Simulation summary

| Compound | System | Method | Maximum Si-H bond length within the adsorbate [Å] | Silicon–silicon bond length in the adsorbate [Å] |
|---|---|---|---|---|
| Si₂H₆ adsorbed on Si-terminated IrSi(011) (b < a < c) precovered with 7.6 Si nm⁻² | 1.57 nm² cell | rev-vdW-DF2 | 1.51 | 2.35 |